DFT results

rutile GeO2 (P42/mnm), Al on Ge's site next to Al on Ge's site, charge 0, spin 1, about Cs symmetry, nucleus: O with 1 Ge at 1.97 Å and 2 Al at 1.98 to 2.02 Å, with the most spin
functional: hybrid DFT (HSE06)
atomic p spin population ρp (PAW sphere): 0.683 electrons